Computed values

| Formula | System | Method | Remark | Result |
|---|---|---|---|---|
| H-terminated Ge(111) (one H per top Ge atom) with 4.8 H per nm² replaced by I | reaction H(surface) + 1/2 I2(g) → I(surface) + 1/2 H2(g), A = 1.25 nm² per surface cell | rev-vdW-DF2//r²SCAN+rVV10 | r2SCAN+rVV10 missed its lab check on metals | mean differential reaction energy over the range from zero to this coverage -0.96 eV |
| HCl/hydroxylated β-Ga$_{2}$O$_{3}$(010) (HCl coverage 4.4 nm⁻², initial terminal OH 5.8 nm⁻², initial bridging OH 5.8 nm⁻²) | reaction HCl(g) → HCl(surface, split or whole), A = 1.37 nm² per surface cell | r²SCAN+rVV10 | not checked against measurements | mean differential reaction energy over the range from zero to this coverage -1.29 eV; average reaction energy from 2.9 per nm² to this coverage -0.94 eV |
| OH/H-terminated Si(100)-(2×1), one OH and one H per dimer with the OH all on one side of the row, with 1.7 OH per nm² replaced by Cl | reaction OH(surface) + 1/2 Cl2(g) → Cl(surface) + 1/2 O2(g) + 1/2 H2(g), A = 1.18 nm² per surface cell | rev-vdW-DF2//r²SCAN+rVV10 | r2SCAN+rVV10 missed its lab check on metals | mean differential reaction energy over the range from zero to this coverage 1.34 eV |
| S-covered Al(110) at a coverage of 8.9 S atoms/nm², starting from the clean surface | reaction S(g) → S(surface), A = 0.90 nm² per surface cell | rev-vdW-DF2//r²SCAN+rVV10 | r2SCAN+rVV10 missed its lab check; a rebuilt layer, which a real surface needn't reach | mean differential reaction energy over the range from zero to this coverage -5.05 eV |
| rearranged model of amorphous InGaZnO$_{4}$ with OH termination in which chlorine replaces 0.9 OH groups per square nanometer | reaction OH(surface) + HCl(g) → Cl(surface) + H2O(g), A = 1.16 nm² per surface cell | r²SCAN+rVV10 | not checked against measurements; one patch of a glass that a learned potential made | mean differential reaction energy over the range from zero to this coverage -0.89 eV |
| 2×1-reconstructed Si$_{0.5}$Ge$_{0.5}$(100) surface, one H per dimer atom, after 6.5 H per square nanometre are replaced by F | reaction H(surface) + HF(g) → F(surface) + H2(g), A = 1.23 nm² per surface cell | RPA@PBEsol//r²SCAN+rVV10 | r2SCAN+rVV10 missed its lab check on metals; a rebuilt layer, which a real surface needn't reach; one random arrangement of the alloy | mean differential reaction energy over the range from zero to this coverage -0.75 eV |
| β-Si$_{3}$N$_{4}$(0001) precovered with 6.0 F nm⁻² and 6.0 NH nm⁻², with a further 5.3 HF nm⁻² adsorbed | reaction HF(g) → HF(surface, split or whole), A = 1.50 nm² per surface cell | rev-vdW-DF2//r²SCAN+rVV10 | not checked against measurements; a rebuilt layer, which a real surface needn't reach | mean differential reaction energy over the range from zero to this coverage -0.89 eV; average reaction energy from 4.0 per nm² to this coverage -1.04 eV |
| H-covered Cu(110) at a coverage of 22.3 H atoms/nm², starting from the clean surface | reaction H(g) → H(surface), A = 0.72 nm² per surface cell | rev-vdW-DF2//r²SCAN+rVV10 | r2SCAN+rVV10 missed its lab check | mean differential reaction energy over the range from zero to this coverage -2.43 eV |
| formerly bare AlN(10$\bar{1}$0) after exchanging 1.1 N per nm² for F at 3 F per N | reaction N(surface) + 3/2 F2(g) → 3 F(surface) + 1/2 N2(g), A = 0.93 nm² per surface cell | HSE06//r²SCAN+rVV10 | not checked against measurements | mean differential reaction energy over the range from zero to this coverage -14.26 eV |
| initially bare Ru(10-10), after adsorbing 13.1 O per nm² | reaction O(g) → O(surface), 0.92 nm² cell | RPBE//r²SCAN+rVV10 | r2SCAN+rVV10 missed its lab check; r2SCAN+rVV10's magnetism here may be an artefact | mean differential reaction energy over the range from zero to this coverage -4.79 eV |
| initially bare RuAl(110), after adsorbing 12.0 O per nm² | reaction H2O(g) → O(surface) + H2(g), 1.00 nm² cell | rev-vdW-DF2//r²SCAN+rVV10 | r2SCAN+rVV10 missed its lab check; a rebuilt layer, which a real surface needn't reach; r2SCAN+rVV10's magnetism here may be an artefact; this coverage is unstable against its neighbours, or a lower structure was missed | mean differential reaction energy over the range from zero to this coverage -1.14 eV |
| S-covered Mo(110) at a coverage of 3.6 S atoms/nm², starting from the clean surface | reaction 1/2 S2(g) → S(surface), A = 0.84 nm² per surface cell | r²SCAN+rVV10 | this method missed its lab check | mean differential reaction energy over the range from zero to this coverage -4.13 eV; average reaction energy from 1.2 per nm² to this coverage -4.20 eV |
| rearranged form of bare C54-TiSi2(001), after adsorbing 11.5 H per nm² | reaction H(g) → H(surface), A = 1.57 nm² per surface cell | RPBE//r²SCAN+rVV10 | not checked against measurements; a rebuilt layer, which a real surface needn't reach | mean differential reaction energy over the range from zero to this coverage -2.29 eV |
| initially bare InP(110), after adsorbing 4.1 F per nm² | reaction F(g) → F(surface), 1.47 nm² cell | r²SCAN+rVV10 | this method missed its lab check on metals; a rebuilt layer, which a real surface needn't reach | mean differential reaction energy over the range from zero to this coverage -4.36 eV |
| hydroxylated monoclinic HfO2(001), with 7.6 bridging OH per nm², after replacing 1.9 OH per nm² by Br | reaction OH(surface) + HBr(g) → Br(surface) + H2O(g), 1.05 nm² cell | r²SCAN+rVV10 | not checked against measurements | mean differential reaction energy over the range from zero to this coverage -0.01 eV; average reaction energy from 0.9 per nm² to this coverage -0.02 eV |
| initially bare TiN(100), after adsorbing 16.8 O per nm² | reaction 1/2 O2(g) → O(surface), 0.71 nm² cell | rev-vdW-DF2//r²SCAN+rVV10 | not checked against measurements; a rebuilt layer, which a real surface needn't reach; the slab may be too thin | mean differential reaction energy over the range from zero to this coverage -3.10 eV; average reaction energy from 11.2 per nm² to this coverage -3.22 eV |